Calculated properties

sodium lithium niobium oxide (NaLiNb2O6) in R3, #146 / PBE / unit cell dimension a 5.393 Å / cell length c 14.01 Å / ρ 4.402 g/cm³ / mean NN distance 1.960 Å / mean separation ⟨d⟩ between niobium and its 3 closest neighbors 1.885 Å